{"formula": "orthorhombic MoTi", "sg": "Cmme", "xc": "PBE", "N(E) within ~0.2 eV of EF [states/eV per atom]": 1.428, "average Fermi velocity [10⁵ m/s]": 2.865}
{"formula": "tetragonal Ru3Ta2Ti", "sg": "P4/mmm", "xc": "PBE", "N(E) within ~0.2 eV of EF [states/eV per atom]": 0.901}
{"formula": "LaNi2Si2", "sg": "I4/mmm", "case": "on the lattice of LaNi2P2", "xc": "PBEsol", "N(E) within ~0.2 eV of EF [states/eV per atom]": 0.767}
{"formula": "Nb2AlC MAX phase", "sg": "P63/mmc", "case": "at 6 GPa", "xc": "WC", "N(E) within ~0.2 eV of EF [states/eV per atom]": 0.376}